TiSi (Pnma), free-standing (100) slab, 0.33 nm thick,, 4 atomic layers thick, Ti surface and Si subsurface layers on each side, 0.86 Å apart before relaxation
functional: RPBE on rescaled r2SCAN geometries
g(E<sub>F</sub>), electronic density of states per atom at the Fermi level: 0.428 states/(eV atom)